Simulation summary

| Crystal | Space group | Case | Theory | Result |
|---|---|---|---|---|
| Cu4 In2 Sn1 | R-3m, rhombohedral | under 3 GPa | PBEsol | D(E) averaged from about 0.2 eV below to about 0.2 eV above E_F 0.336 states/eV per atom |
| KS | Fm-3m | - | r2SCAN | D(E) averaged from about 0.2 eV below to about 0.2 eV above E_F 3.635 states/eV per atom; Fermi velocity averaged over the Fermi surface 1.101 10⁵ m/s; energy relative to the P-62m phase 716.4 meV atom⁻¹ |